First-principles data

Within DFT (r2SCAN), ZnHgMgS3 (Pmm2, no. 25) is found to have an E_f of -0.95 eV/atom. Within WC, Hg2AuBSe4 (I-4, no. 82) is found to have an E_f of -0.07 eV/atom. Within DFT (r2SCAN), Co2WAl (P4/mmm) is found to have an E_f of -0.21 eV/atom. Within SOGGA, TaHf3C4 (Cmmm, no. 65) is found to have an E_f of -0.97 eV/atom.